Computed values

Crystal & Symmetry & Theory & Formation energy [eV per atom] \\
\hline
perovskite lanthanum titanium trioxide & Pnma & r²SCANh & -3.58 \\
GeTa$_{2}$Te$_{6}$ & P$\bar{1}$ & r²SCAN+rVV10 & -0.30 \\
HfGaC & P4/nmm & r2SCAN meta-GGA & -0.38 \\
SrCaZr$_{2}$N$_{2}$S$_{2}$F$_{2}$ & Pmm2 & r2SCAN meta-GGA & -2.73 \\
Sr$_{3}$YMoO$_{6}$ & R$\bar{3}$c & r2SCAN meta-GGA & -2.94 \\
Sr$_{5}$O$_{4}$ & P4/nmm & r2SCAN meta-GGA & -2.62 \\
CuTi$_{2}$SbO$_{6}$ & R3 & r²SCAN+rVV10 & -2.31 \\
Co2FeRuS5 & I-4 & r²SCAN+rVV10 & -0.50 \\